Simulation summary

## MgGeZnSe3 (P3m1), at 1 GPa
HSE06 results
theoretical Eg: 0.49 eV

## triclinic NaC9H7O7 (P-1), [001] axis strained uniaxially by -1.5%
PBEsol results
theoretical Eg: 3.28 eV

## W2B (I4/mcm), at 3 GPa
HISS+SOC results
theoretical Eg: 0.00 eV
experimental value: W2B (I4/mcm) at ambient pressure: band gap = 0 eV (a metal, no gap)

## rhombohedral Ga4InPAs4 (R3m), at 4 GPa
GW (G₀W₀@r²SCAN) results
theoretical Eg: 1.31 eV

## antifluorite potassium hexachlororhenate, [001] axis strained uniaxially by +1.5%
PBEsol results
remark: not the ground state
theoretical Eg: 0.72 eV

## rhombohedral FeSc3S6 (R-3), FM
HSE06 results
remark: doubtful
theoretical Eg: 0.64 eV

## La3Al4Ge2 (C2/m)
HSEsol results
theoretical Eg: 0.00 eV

## fergusonite lutetium niobate, [010] axis strained uniaxially by -2%
HSE12s+SOC results
theoretical Eg: 5.59 eV

## orthorhombic C3H5Cl5NNb (Pna2_1)
HISS results
theoretical Eg: 4.13 eV

## tetragonal Cd3BeS4 (I-42m), [110] axis strained uniaxially by +1%
PBEsol0 results
theoretical Eg: 3.21 eV

## orthorhombic MgSO (Imm2)
r2SCAN results
theoretical Eg: 1.06 eV

## rhombohedral Pb7S6Te (R-3m)
HSE06 results
theoretical Eg: 0.88 eV